Simulation summary

Q: What does HSE06@PBE give for AlGa2InAs4 (space group Cm, no. 8)?
A: The calculated band gap Eg is 1.11 eV.